Simulation summary

According to r2SCAN+rVV10, a short-circuited stack of SrO-terminated SrRuO3(001) bottom electrode, tetragonal P4mm BaTiO3 (001) film and Ir(001) top electrode (TiO2-ended film 17 cation planes thick, cubic perovskite SrRuO3 and fcc Ir in-plane matched to the film, abrupt single-domain, down-polarized state reached by spontaneous switching from up) (remark: not checked against measurements; sensitive to spin; a band edge is near the Fermi level in r2SCAN+rVV10, so carriers may spill into the film) has an electric displacement field (D) at the film midplane of 30.9 μC/cm².